Simulation summary

1. SiH3I on the silicon-terminated IrSi(011) surface, Miller index referred to axes b < a < c: rev-vdW-DF2 (remark: this method missed its lab check; some starts fell apart, so it may be short-lived) adsorbate binding energy (negative = attractive) -0.58 eV, E_form (ref. SiH4(g), HI(g), H2(g)) -1.24 eV
2. beta-Ga2O3 in C2/m, N on O's site, on the O site with 3 Ga neighbours at a mean 1.87 Å, net spin 1 μB at charge 0 and 0 μB at charge -1, in a metastable form at charge -1: DD-r²SCAN + one-dimensional multiphonon theory with HSE06 coupling (remark: other routes probably dominate; such values missed their lab check badly, and real capture can be far faster) σ_n (direct multiphonon, 300 K, q = 0) 1.8e-18 cm²
3. a-InGaO (In:Ga = 2:1), O atom (bonded to 2 In and 1 Ga; 3.40 Å from the defect) at an O vacancy holding two H (charge +2; as one H on metal and a hydroxyl; the missing O was bonded to 3 In and 1 Ga; nearest metals In at 2.1 Å, Ga at 2.1 Å, In at 2.4 Å, In at 2.6 Å and In at 3.3 Å): HSE06 on r²SCAN geometries (remark: such values missed their lab check; a learned potential made the glass) ¹⁷O quadrupolar coupling constant C_Q 4.42 MHz
4. K3Au5Pb in Imma, structure optimized with r2SCAN, axes chosen so that b > c > a: r²SCAN + Boltzmann transport with a constant relaxation time (remark: this method missed its lab check on Hall coefficients for a constant mean free path; a component's sign depends on the scattering that is assumed; so anisotropic that a polycrystal's value can lie far from the mean) ordinary R_H at 295 K (H ∥ a, low-field limit, negative if electron-like) -49.2 ×10⁻¹⁰ m³/C, ordinary R_H (B ∥ b, B → 0, 295 K) 5.08 ×10⁻¹⁰ m³/C, low-field ordinary Hall coefficient R_H at 295 K for B ∥ c -16.9 ×10⁻¹⁰ m³/C, ordinary ⟨R_H⟩ (295 K, B → 0, orientation average) -20.4 ×10⁻¹⁰ m³/C
5. low quartz (SiO2), defect pair of boron replacing silicon and a copper interstitial defect (B_Si–Cu_i), charge 0, C1 symmetry, local vibrational mode: the highest of 4, mostly of atoms other than the defect's B, in a phonon gap: HSE06 at r²SCAN's lattice (remark: its lab check passed, but had no case like this) harmonic vibrational wavenumber 1041 1/cm
6. NbPSe in Immm, r2SCAN structure, axes a < b < c: GGA-PBEsol ρ₀λ product along a (constant mean free path approximation) 19.0 ×10⁻¹⁶ Ω m², ρ₀λ product along b (constant mean free path approximation) 18.6 ×10⁻¹⁶ Ω m², c-axis ρ₀λ figure of merit in the constant-mean-free-path approximation 30.3 ×10⁻¹⁶ Ω m², ρλ (constant λ, from direction-averaged σ) 21.5 ×10⁻¹⁶ Ω m²
7. gas-phase reaction TiBr4 + HCl → TiBr3Cl + HBr: transition-state theory with Eckart tunneling on ωB97M-V//ωB97X-D3(BJ) (remark: this method missed its lab check on rates) log10 of the high-pressure-limit rate constant (cm³ molecule⁻¹ s⁻¹) at 100 °C -21.1, log10 of the high-pressure-limit rate constant (cm³ molecule⁻¹ s⁻¹) at 200 °C -19.2, log10 of the high-pressure-limit rate constant (cm³ molecule⁻¹ s⁻¹) at 300 °C -17.9, log10 of the high-pressure-limit rate constant (cm³ molecule⁻¹ s⁻¹) at 400 °C -16.9
8. bare monoclinic HfO2(-111) slab, one impact of a neutral 50 eV Ar atom, normal incidence, impact parameters 0.80 Å to O (1.2 Å deep) and 1.59 Å to Hf (1.2 Å deep), slab at 0 K, depth measured from the topmost host atom, positive inward: r²SCAN molecular dynamics (remark: one trajectory, not a mean) kinetic energy of the substrate at t = 0.8 fs 0.00 eV, kinetic energy of the substrate at t = 5 fs 0.00 eV, kinetic energy of the substrate at t = 9.2 fs 0.00 eV, kinetic energy of the substrate at t = 13.4 fs 0.01 eV, kinetic energy of the substrate at t = 17.7 fs 0.51 eV, kinetic energy of the substrate at t = 22.7 fs 6.55 eV
9. reaction of HF with GeCl2(OH)–OGeH3 (model compound for GeO2) that cleaves the Ge–O linkage in aqueous solution, 3 added explicit waters, c(etchant) = 1 mol/L, along the associative path: LC-ωPBE-D3(BJ)/SMD//B3LYP-D4 (remark: this method missed its lab check; the change with temperature is unreliable; the vibrations don't confirm a saddle) log10 of the reaction rate per bond in 1/s from the Eyring equation at 80 °C with 1 M etchant 5.1
10. model native oxide of Cu: Cu2O(100), bridging OH coverage 5.6 per nm², tetraisopropoxohafnium adsorbed, lateral cell area: 1.43 nm²: r²SCAN+rVV10 (remark: crowded by its periodic images; includes a rearrangement of the surface) dipole moment change per cell upon adsorption (positive end outward = positive) 0.34 e Å, ΔE_ZPE of adsorption 0.08 eV, harmonic adsorption entropy at 250 °C and 1 bar -282 J/(mol K)
11. unsupported 8-cation-layer slab model of the (01-12) surface of α-Al2O3 (corundum, R-3c), indexing cell 4.8 Å × 4.8 Å × 13.0 Å, HCl uptake of 1 per 24 Å² per side: r²SCAN+rVV10 (remark: the same calculation in HSE06 missed its lab check; sensitive to the arrangement of H; the k-mesh can miss a band edge) ionisation energy from the bulk band edge (mean of both faces) 9.11 eV
12. bare Co(0001), surface Co atom (bonded to 9 Co, and to F and Cl of the adsorbate; 0.2 Å above the adsorbate-free surface's top heavy atom) beside reacted ClF3 (split into Cl (on Co) and 3 × F (on Co)), coverage 1.19 per nm²: PBEsol ΔSCF on r²SCAN+rVV10 geometries (remark: its lab check passed, but had no case like this; its calibration, in a metal, may not carry over; other products may be lower; about the mean of a spin-split line) Co 2p3/2 BE (vs. E_F, one-point calibration to experiment) 778.13 eV
13. reaction 3 Al(CH3CH(CH2)CH3)3(g) + TaCp(CO)4(g) → Al3Ta(s) + CpH(g) + 4 CH3CH(CH3)CH3(g) + 5 CH3C(CH2)CH3(g) + 4 CO(g): optB88-vdW//rev-vdW-DF2 (remark: this method missed its lab check, putting depositions too far uphill) E_elec(products) − E_elec(reactants) 3.92 eV, thermodynamic driving force as ΔG of reaction at 200 °C, each gas at 1 bar -3.64 eV, thermodynamic driving force as ΔG of reaction at 300 °C, each gas at 1 bar -5.11 eV, thermodynamic driving force as ΔG of reaction at 400 °C, each gas at 1 bar -6.55 eV
14. O₂Si-back-bonded Si dangling bond near the SiO2/Si(110) interface, 1.4 Å into the amorphous SiO2 from interface 1, total charge 0, reaction: Si• + H2 → Si-H + H: HISS (remark: one path at one site in one model; the released atom ends up bonded, not free; the same calculation in HSE06 missed its lab check) forward reaction barrier 0.81 eV, reverse energy barrier 0.74 eV, energy difference between final and initial states, E_f − E_i 0.07 eV
15. 5L MoS2 (AbA/BaB/AbA/BaB/AbA stacking), atomic planes listed from the bottom, A/B/C for anions and a/b/c for cations: rev-vdW-DF2 (remark: not checked against measurements) interlayer distance between the facing atomic planes of layers 1 and 2 from the bottom 3.043 Å, interlayer distance between the facing atomic planes of layers 2 and 3 from the bottom 3.042 Å, interlayer distance between the facing atomic planes of layers 3 and 4 from the bottom 3.042 Å, interlayer distance between the facing atomic planes of layers 4 and 5 from the bottom 3.043 Å
16. gaseous IrHF2⁻, anion of: difluorohydridoiridium: ωB97M-V//ωB97X-D3(BJ) spin multiplicity of the ground state 2